Simulation summary

[HISS] La2IrAg [R-3m], (11-20) surface, slab thickness = 4.2 Å: calculated band gap = 0.00 eV
[LDA] MgCdZn2Te4 [P3m1], (11-20) surface, slab thickness = 11.0 Å (remark: doubtful: it includes the strain energy of another functional's geometry): surface energy = 0.33 J/m²
[PET-OMat-S (machine-learned potential)] Cr2AlC [R-3m], (11-20) surface, slab thickness = 5.6 Å: surface energy = 2.52 J/m²
[SCAN] PtSe [P42/m], (101) surface, 9.6 Å film: electron affinity = 5.06 eV
[optPBE-vdW] Ba2Cu4Zn5 [C2/m], (100) surface, 15.3 Å film: work function = 2.71 eV
[N12] Ru2Co3Ni5 [P3m1] (remark: doubtful: it includes the strain energy of another functional's geometry): formation energy = 0.10 eV per atom
[r²SCAN] Y6NiI10 [P-1], Te(I) (site 2 of 5), 5% Te substitution: calculated gap between filled and empty levels = 0.216 eV
[GGA-PBEsol] YScCu2O2Se2 [P4mm]: volume = 15.1 Å³ per atom
[HSE] WMo3S6Se2 [Imm2], V(S)^{0} (site 2 of 3), 24-atom supercell: calculated widest gap near the Fermi level = 0.858 eV, calculated gap between filled and empty levels = 0.858 eV
[GGA-PBEsol] Heusler TiCo2Al [Fm-3m], Cr substituting for Co, 1 in 16: substitution energy = 1.16 eV
[AM05] Cs2SeF2Cl4 [I4/mmm], Sb(Se), 1 out of 4: net spin moment of the cell = 1 μB, largest spin moment on one atom = 0.228 μB
[r²SCAN] Ti4CuAl5 [P3m1], Cd substituting for Al (site 4 of 5), 1 in 20: substitution energy = 0.96 eV
[r²SCAN] Mn5Co6Ge [Immm], neutral Mn vacancy (site 1 of 3), 24-atom cell, from the pure elements: formation energy = 3.11 eV
[r²SCAN] ScHf3Al8 [P3m1], V(Al)^{0} (site 2 of 4), 36-site supercell, all Δμ = 0 relative to the elemental phases: formation energy = 2.24 eV
[HSE] Pd5Sn2 [Ibam], (110) surface, slab thickness = 11.5 Å: density of states within about 0.2 eV of the Fermi level = 0.342 states/eV per atom
[PBEsol+D3(BJ)] 3C-SiC [F-43m], Mg(Si), 1 out of 27: net spin moment of the cell = 1.993 μB, largest spin moment on one atom = 0.110 μB
[HSE] ZrPd2Sb [P63/mmc], neutral Sb-on-Pd antisite, 32-atom cell: density of states within about 0.4 eV of the Fermi level = 0.319 states/eV per atom
[HSE] antiperovskite Ca3SnO, S(Sn), 1 out of 7 (remark: doubtful: it includes the strain energy of another functional's geometry): substitution energy = 0.92 eV
[HSE06+D3(BJ)] MoSTe [Pnma], N(S), 1 out of 8: calculated gap between filled and empty levels = 0.000 eV
[vdW-DF-cx] Mn2IrO4 [Cmmm]: volume = 11.0 Å³ per atom
[TASK] HfSnS4 [Pmc21], two-dimensional structure, 1-layer-thick film: ionization energy = 7.08 eV
[HSEsol] ZrAuGa, (11-20) surface slab, thickness ≈ 9 Å: density of states within about 0.2 eV of the Fermi level = 0.535 states/eV per atom
[r²SCAN] AgTeCl2F4 [I4/mmm]: density of states within about 0.4 eV of the Fermi level = 0.159 states/eV per atom
[HSE] MgHgZnS3 [Imm2], (100) surface, 7.9 Å film: ionization energy = 6.40 eV